Simulation summary

formula; space group; system; theory; remark; result
cubic Ba4As3; I-43d; O_{i}^0, 28 atoms per supercell; PBE+D3(BJ); -; D(E) averaged from about 0.4 eV below to about 0.4 eV above E_F 0.623 states/eV per atom
trigonal TaWS3Se; P3m1; -; DFT (r2SCAN); doubtful; D(E) averaged from about 0.4 eV below to about 0.4 eV above E_F 0.333 states/eV per atom
HfTaNbC3; P3m1; neutral Hf vacancy, 24-atom cell; r²SCAN+rVV10; -; D(E) averaged from about 0.4 eV below to about 0.4 eV above E_F 0.258 states/eV per atom
Sr2FeO3Cl; P4/nmm; -; DFT (PBE); doubtful; "D(E) averaged from about 0.4 eV below to about 0.4 eV above E_F 0.238 states/eV per atom; degree of spin polarisation around E_F -59.06 %"
orthorhombic Fe3C; Pnma; -; DFT (PBEsol); -; "D(E) averaged from about 0.4 eV below to about 0.4 eV above E_F 0.973 states/eV per atom; degree of spin polarisation around E_F -3.15 %; highest spin magnetic moment among all atomic sites 1.722 Bohr magnetons"
WAl12; Im-3; neutral W-on-Al antisite, 26-atom cell; DFT (PBEsol); -; D(E) averaged from about 0.4 eV below to about 0.4 eV above E_F 0.388 states/eV per atom
tetragonal Pt5TlSi; P4/mmm; Pt_{i}^0, (001) biaxial strain ε = +2.25% (indexed on the ordered crystal's axes), 28 atoms per cell; DFT (PBE); -; D(E) averaged from about 0.4 eV below to about 0.4 eV above E_F 0.448 states/eV per atom
trigonal HfZr2CN2; P-3m1; B_{C}, 1 out of 4; DFT (PBEsol); -; D(E) averaged from about 0.4 eV below to about 0.4 eV above E_F 0.274 states/eV per atom
trigonal SrInAl2As; P3m1; Pb_{As}, 1 out of 6; DFT (PBEsol); -; D(E) averaged from about 0.4 eV below to about 0.4 eV above E_F 0.347 states/eV per atom
cubic ScAg2Al; Fm-3m; V_{Sc}^0, 32 atoms per supercell; DFT (PBEsol); -; D(E) averaged from about 0.4 eV below to about 0.4 eV above E_F 0.435 states/eV per atom
orthorhombic Pd2Si; Pnma; V_{Si}^0, 24 atoms per supercell; DFT (PBEsol); -; D(E) averaged from about 0.4 eV below to about 0.4 eV above E_F 0.288 states/eV per atom
trigonal TaSn2S6; P-3m1; -; PBE+D3(BJ); -; D(E) averaged from about 0.4 eV below to about 0.4 eV above E_F 0.210 states/eV per atom
monoclinic SnPbGe2Si2; Cm; -; rSCAN; -; D(E) averaged from about 0.4 eV below to about 0.4 eV above E_F 0.051 states/eV per atom
BaPb3; R-3m; -; DFT (r2SCAN); -; D(E) averaged from about 0.4 eV below to about 0.4 eV above E_F 0.453 states/eV per atom
hexagonal SrGa2; P6/mmm; La_{Sr}, 1 out of 8; DFT (PBE); -; D(E) averaged from about 0.4 eV below to about 0.4 eV above E_F 0.481 states/eV per atom
FeCoPtNi; Pmmm; Au substituting for Pt, under -1% of biaxial strain in the (001) plane ({001} on the underlying tetragonal axes), 12.5% Au; DFT (LDA); -; "D(E) averaged from about 0.4 eV below to about 0.4 eV above E_F 0.911 states/eV per atom; degree of spin polarisation around E_F -45.44 %; total spin moment per cell 43.81 Bohr magnetons; highest spin magnetic moment among all atomic sites 2.893 Bohr magnetons"